Simulation summary

Mg3FeAl9Si5 (P-62m) by r²SCAN -> shear modulus 55 GPa, Young's modulus 137 GPa
Hf2Nb2C3 (C2/m) by r²SCAN -> shear modulus 146 GPa, Young's modulus 359 GPa
V2Sb (P4/nmm, no. 129) by r²SCAN -> shear modulus 28 GPa, Young's modulus 72 GPa
Hg2ZnSe2S (Cmc2_1, no. 36) by r2SCAN+rVV10 -> shear modulus 18 GPa, Young's modulus 48 GPa
Mg3In5 (Cmmm, no. 65) by r²SCAN -> shear modulus 13 GPa, Young's modulus 35 GPa
Mn2Pd6Cu (Immm) by r²SCAN -> shear modulus 51 GPa, Young's modulus 139 GPa
HfGe (Cmcm, no. 63) by r²SCAN -> shear modulus 67 GPa, Young's modulus 172 GPa
NdNi6Ge4 (P-6m2, no. 187) by LDA -> shear modulus 64 GPa, Young's modulus 172 GPa